Simulation summary

optB88-vdW predicts that AlIrRhZn (F-43m) has an E_form of -0.7 eV/atom.
HSE06 gives a neutral Cu vacancy in Cu2Li2S4Ti (I-42m) (pure-element reservoirs, 36-atom supercell) (remark: doubtful: it includes the strain energy of another functional's geometry) a formation enthalpy of 2.0 eV.